First-principles data

Task: estimate the DFT (r2SCAN) result for Pm₂MgTiO₆ in P2₁/c.
Answer: E_f -3.54 eV atom⁻¹

Q: What does r2SCAN+rVV10 give for Tl₃U₃SnS₈ in R3̄m?
A: The V/N is 28.1 Å^3/atom.

Q: What does DFT (r2SCAN) give for Sr₂Au₄In₂Ga in I4/mmm?
A: The E_f is -0.54 eV atom⁻¹.

Q: What does r2SCAN+rVV10 give for BiCdInCl6 in P-31c?
A: The Bi 6s orbital occupancy per atom is 2.0, the centroid of the occupied Bi 6s PDOS (E_VBM = 0) is -9.89 eV, the Bi 6p orbital occupancy per atom is 1.8, the Cd 4d orbital occupancy per atom is 10, the centroid of the occupied Cd 4d PDOS (E_VBM = 0) is -7.91 eV and the In 5s orbital occupancy per atom is 2.0.

Q: What does DFT (r2SCAN) give for Cs2Na2B10O17 in C2/c?
A: The elastic stiffness constant C44 is 46.0 GPa, the elastic stiffness constant C55 is 24.8 GPa, the elastic stiffness constant C66 is 12.4 GPa, the elastic stiffness constant C15 is -17.0 GPa, the elastic stiffness constant C25 is 3.8 GPa and the elastic stiffness constant C35 is -28.4 GPa.

Q: What does DFT (r2SCAN) give for Pu₂Pt in Pnma?
A: The average QTAIM atomic volume of Pu is 23.8 Å³ and the average QTAIM atomic volume of Pt is 28.9 Å³.

Q: What does r2SCAN+rVV10 give for Ta₂PdS₅ in Cmcm?
A: The E_f is -0.97 eV atom⁻¹.

Task: estimate the DFT (r2SCAN) result for Gd₄Zr₃O₁₂ in P1̄.
Answer: electron density-of-states effective mass 8.4 mₑ, 300 K effective density of conduction-band states N_C 6.1e+20 cm⁻³, energy separation to the next conduction band of the same spin 0.04 eV, effective mass of holes 14 mₑ, hole density-of-states effective mass 9.0 mₑ and valence band effective density of states N_v at 300 K 6.8e+20 cm⁻³

Q: What does DFT (r2SCAN) give for Y₂Cu₄P₅ in I4/mmm?
A: The Y 4d orbital occupancy per atom is 2.2, the Cu 3d orbital occupancy per atom is 9.7, the E_F-referenced center of mass of the occupied Cu 3d partial DOS is -3.51 eV, the P 3p orbital occupancy per atom is 3.9 and the E_F-referenced center of mass of the occupied P 3p partial DOS is -3.72 eV.

Task: estimate the r2SCAN+rVV10 result for Hg₃HfSe₂Cl₆ in P3̄m1.
Answer: energy offset between the first and second valence bands 0.00 eV

Q: What does DFT (r2SCAN) give for CoIrSn₄ in P4/mmm?
A: The theoretical E_gap with SO coupling is 0.00 eV.

Task: estimate the r2SCAN+rVV10 result for BaHgSn2Br8 in P-1.
Answer: E_hull 79 meV per atom, E_coh 2.93 eV atom⁻¹, calculated density 4.68 g/cm^3 and formation enthalpy with spin-orbit coupling -1.104 eV atom⁻¹

Q: What does r2SCAN+rVV10 give for C₇H₉BrClNO₄ in P1̄?
A: The shear modulus is 5.5 GPa, the E-modulus is 14.5 GPa, the lateral contraction ratio ν is 0.32, the calculated density is 1.96 g/cm^3, the bulk modulus of elasticity is 12.1 GPa and the universal anisotropy is 3.0.

Q: What does DFT (r2SCAN) give for Y₃MgPd₂CuAl₂ in Amm2?
A: The unscreened Drude ħω_p is 4.03 eV, the smallest principal Drude plasma energy ħω_p is 3.09 eV, the lowest plasmon excitation energy is 12.98 eV, the plasmonic FOM (−Re ε/Im ε) at 633 nm is 0.14, the solar absorptance at zero transmittance is 39 % and the visible light transmission (VLT) through a 10 nm film is 27 %.

Q: What does r2SCAN+rVV10 give for Zn2InF8 in P-1?
A: The electron effective mass along a direction 5° from [111] is 2.0 mₑ, the effective mass of electrons at an angle of 15° to the crystallographic b axis is 18 mₑ and the electron effective mass at 19° from the a axis is 44 mₑ.

Q: What does DFT (r2SCAN) give for LiYb(CN2)2 in Pbcn?
A: The volume magnetization μ_0M is 0.12 T.

Q: What does DFT (r2SCAN) give for Cs3NaBe2H8 in P-3m1?
A: The m_e* (∥ ab) is 0.89 mₑ and the m_e*[001] is 0.61 mₑ.

Task: estimate the DFT (r2SCAN) result for B2 ZrRu in Pm3̄m.
Answer: Zr 4d orbital occupancy per atom 2.9, E_F-referenced center of mass of the occupied Zr 4d partial DOS -2.97 eV, Ru 4d orbital occupancy per atom 7.4 and E_F-referenced center of mass of the occupied Ru 4d partial DOS -2.81 eV

Task: estimate the DFT (r2SCAN) result for HfFe₂Pd₉ in P4/mmm.
Answer: closest Fe–Pd contact distance 2.71 Å, minimum Pd–Pd interatomic distance 2.73 Å and closest Hf–Pd contact distance 2.77 Å

Q: What does r2SCAN+U give for NaCaUCl₆ in P3̄1c?
A: The U 6d orbital occupancy per atom is 1.6, the U 5f orbital occupancy per atom is 3.2, the centroid of the occupied U 5f PDOS (E_VBM = 0) is -0.07 eV, the Cl 3p orbital occupancy per atom is 5.6 and the centroid of the occupied Cl 3p PDOS (E_VBM = 0) is -4.09 eV.

Q: What does DFT (r2SCAN) give for Co₃Ir in I4/mmm?
A: The density of states at the Fermi energy including spin-orbit interaction is 0.76 per eV per atom and the cohesive energy with SOC is 5.04 eV atom⁻¹.

Q: What does DFT (r2SCAN) give for Nb₆NiGa in Pm3̄ (remark: metallic, and in good metals electrons carry most of the heat)?
A: The ratio of bulk modulus to shear modulus is 2.27, the compressional wave velocity is 5.82 km s⁻¹, the speed of sound (transverse waves) is 3.06 km s⁻¹, the average sound speed v_avg is 3.42 km s⁻¹, the Θ_D is 398 K and the theoretical minimum κ_L is 1.0 W/m-K.

Task: estimate the DFT (r2SCAN) result for Sc₄BiSb₂Se in P2/m (remark: metallic, and in good metals electrons carry most of the heat).
Answer: ratio of bulk modulus to shear modulus 1.64, compressional wave velocity 4.64 km s⁻¹, speed of sound (transverse waves) 2.69 km s⁻¹, average sound speed v_avg 2.98 km s⁻¹, Θ_D 305 K and theoretical minimum κ_L 0.66 W/m-K

Task: estimate the DFT (r2SCAN) result for copper(II) orthophosphate in P2₁/c.
Answer: m_h* (6° from c) 7.3 mₑ, hole effective mass along the b axis 17 mₑ and effective mass of holes at 6° to the bc-plane normal 21 mₑ

Q: What does DFT (r2SCAN) give for K₃IBr₂ in P3̄m1?
A: The r2SCAN E_g w/o SOC is 4.43 eV.

Q: What does DFT (r2SCAN) give for CaLaCuZn in F4̄3m?
A: The density of states at the Fermi level is 0.64 per eV per atom.

Task: estimate the DFT (r2SCAN) result for Y₂CuP₂O in C2/m.
Answer: V/N 17.4 Å^3/atom

Q: What does r2SCAN+rVV10 give for Sr₄Fe₃IrSi₄ in Pm?
A: The V/N is 23.8 Å^3/atom.

Task: estimate the r2SCAN+rVV10 result for Ba₃IrCl₂ in C2/m.
Answer: partial DOS of Ba 5d states at E_F per eV and Ba atom 0.92, partial DOS of Ir 5d states at E_F per eV and Ir atom 0.063 and partial DOS of Cl 3p states at E_F per eV and Cl atom 0.070

Q: What does DFT (r2SCAN) give for BaCa₂Y₆O₁₂ in P6̄?
A: The electron band mass is 0.75 mₑ.

Q: What does r2SCAN+rVV10 give for TlRuH2Cl8 in P-1?
A: The largest sphere-integrated spin magnetic moment is 0.73 Bohr magnetons.

Task: estimate the DFT (r2SCAN) result for La4RuZn in C2/c.
Answer: La 5d orbital occupancy per atom 2.3, E_F-referenced center of mass of the occupied La 5d partial DOS -1.44 eV, La 4f orbital occupancy per atom 0.2, E_F-referenced center of mass of the occupied La 4f partial DOS -1.55 eV, Ru 4d orbital occupancy per atom 7.3 and E_F-referenced center of mass of the occupied Ru 4d partial DOS -2.36 eV